DFT results

compound	system	method	remark	result
amorphous ternary oxide containing indium and gallium in a mole ratio of 1 to 2	O atom (bonded to 1 In and 2 Ga; 3.95 Å from the defect) at interstitial H (charge -1; as H on metal; nearest metals In at 1.9 Å, In at 1.9 Å, Ga at 2.7 Å, Ga at 2.8 Å and Ga at 3.3 Å)	HSE06 on r²SCAN geometries	such values missed their lab check; a learned potential made the glass; usually not the lowest form at this charge	NQCC C_Q for ¹⁷O 4.36 MHz
amorphous 3:1:2 indium-gallium-zinc oxide	O atom (bonded to 3 In and 1 Zn at 2.06 to 2.30 Å), quenched, defect-free, sample ID 3	r²SCAN with semicore states	such values missed their lab check; a learned potential made the glass; the sign means little, as η is near 1	NQCC C_Q for ¹⁷O -2.79 MHz
amorphous InGaZnO4 of low density (5.53 g/cm³)	O atom (bonded to 3 In and 1 Zn; 3.35 Å from the defect) at an O vacancy holding one H (charge +1; as H on metal; the missing O was bonded to 1 Ga and 2 Zn; nearest metals Ga at 1.7 Å, Zn at 2.0 Å, Ga at 3.0 Å, Zn at 3.1 Å and Ga at 3.7 Å)	HSE06 on r²SCAN geometries	such values missed their lab check; a learned potential made the glass	NQCC C_Q for ¹⁷O -2.61 MHz
amorphous 5:1:6 indium-gallium-zinc oxide	O atom (bonded to 3 In and 1 Ga; 2.72 Å from the defect) at an O vacancy (charge 0; the missing O was bonded to 2 In, 1 Ga and 1 Zn; nearest metals Ga at 1.6 Å, In at 1.8 Å, Zn at 2.3 Å, In at 2.7 Å and In at 3.5 Å)	r2SCAN	such values missed their lab check; a learned potential made the glass; the sign means little, as η is near 1	NQCC C_Q for ¹⁷O -1.38 MHz; η$_Q$ 0.95
amorphous In-Zn oxide (In:Zn = 1:1)	O atom (bonded to 2 In and 2 Zn; 2.80 Å from the defect) at interstitial H (charge -1; as H on metal; nearest metals Zn at 1.7 Å, In at 1.8 Å, Zn at 2.5 Å, In at 2.8 Å and Zn at 3.3 Å)	r2SCAN	such values missed their lab check; a learned potential made the glass; usually not the lowest form at this charge; the sign means little, as η is near 1	NQCC C_Q for ¹⁷O -3.28 MHz; η$_Q$ 0.99
amorphous ternary oxide containing gallium and zinc in a mole ratio of 2 to 1	O atom (bonded to 2 Ga and 2 Zn; 2.63 Å from the defect) at an O vacancy (charge 0; the missing O was bonded to 3 Ga; nearest metals Ga at 1.6 Å, Ga at 1.7 Å, Ga at 2.4 Å, Ga at 2.8 Å and Zn at 3.1 Å)	LAK on r²SCAN geometries	such values missed their lab check; a learned potential made the glass; includes a lasting rearrangement of the glass	NQCC C_Q for ¹⁷O 3.14 MHz
amorphous 1:3:2 indium-gallium-zinc oxide	O atom (bonded to 2 Ga and 1 Zn; 3.20 Å from the defect) at an O vacancy holding one H (charge -1; as H on metal; the missing O was bonded to 1 In, 1 Ga and 1 Zn; nearest metals Zn at 1.8 Å, In at 2.3 Å, Ga at 2.8 Å, Zn at 3.2 Å and Ga at 3.5 Å)	HSE06 on r²SCAN geometries	such values missed their lab check; a learned potential made the glass; metals trap two of the electrons, and in HSE06 such forms are almost never as stable as charge +1; includes a lasting rearrangement of the glass	NQCC C_Q for ¹⁷O 5.56 MHz
am-In$_2$O$_3$	O atom (bonded to 3 In; 3.79 Å from the defect) at an O vacancy (charge 0; the missing O was bonded to 3 In; nearest metals In at 1.7 Å, In at 2.0 Å, In at 2.6 Å, In at 3.8 Å and In at 3.8 Å)	LAK on r²SCAN geometries	such values missed their lab check; a learned potential made the glass; it may ionize in a larger cell	NQCC C_Q for ¹⁷O 3.33 MHz
amorphous ternary oxide containing indium and gallium in a mole ratio of 1 to 5	O atom (bonded to 3 Ga at 1.86 to 1.95 Å), quenched, defect-free, sample ID 1	r²SCAN with semicore states	such values missed their lab check; a learned potential made the glass	NQCC C_Q for ¹⁷O 6.17 MHz
amorphous 1:4:1 indium-gallium-zinc oxide	O atom (bonded to 3 Ga; 2.98 Å from the defect) at an O vacancy (charge +2; the missing O was bonded to 3 Ga; nearest metals Ga at 1.8 Å, Ga at 2.1 Å, Ga at 2.3 Å, In at 2.8 Å and Ga at 3.3 Å)	LAK on r²SCAN geometries	such values missed their lab check; a learned potential made the glass; includes a lasting rearrangement of the glass	NQCC C_Q for ¹⁷O 5.67 MHz
amorphous 2:1:1 indium-gallium-zinc oxide	O atom (bonded to 1 In, 1 Ga and 1 Zn; to 1 In, 1 Ga and 2 Zn without the defect; 3.93 Å from the defect) at an O vacancy holding two H (charge 0; as two H on metals; the missing O was bonded to 4 In; nearest metals In at 1.9 Å, In at 2.4 Å, In at 2.6 Å, In at 3.5 Å and In at 3.6 Å)	HSE06 on r²SCAN geometries	such values missed their lab check; a learned potential made the glass; includes a lasting rearrangement of the glass	NQCC C_Q for ¹⁷O 4.67 MHz
amorphous 10:1:1 indium-gallium-zinc oxide	O atom (bonded to 3 In at 2.05 to 2.12 Å), quenched, defect-free, sample ID 1	LAK on r²SCAN geometries	such values missed their lab check; a learned potential made the glass	NQCC C_Q for ¹⁷O 3.94 MHz